Calculated properties

According to r²SCAN+SOC, conduction-band electrons in tetragonal CaAg2SiTe4 [I-42m, #121] has a 600 K Seebeck coefficient when doped to 1e+18 carriers per cubic centimeter of -611 μV/K, a 600 K Seebeck coefficient when doped to 1e+19 carriers per cubic centimeter of -414 μV/K, a 600 K Seebeck coefficient when doped to 1e+20 carriers per cubic centimeter of -225 μV/K and a 600 K Seebeck coefficient when doped to 1e+21 carriers per cubic centimeter of -87 μV/K.